formula; symmetry; system; method; remark; result
TaW2Mo; P4mm; -; hybrid DFT (HSE06); -; "density of states N(E) averaged over approximately EF ± 0.2 eV 0.327 states/eV per atom; mean magnitude of the group velocity on the Fermi surface 8.298 10⁵ m/s"
tetragonal PdCuZnAl (110); P4mm; t_film = 12.9 Å; DFT-LDA; doubtful; density of states N(E) averaged over approximately EF ± 0.2 eV 0.306 states/eV per atom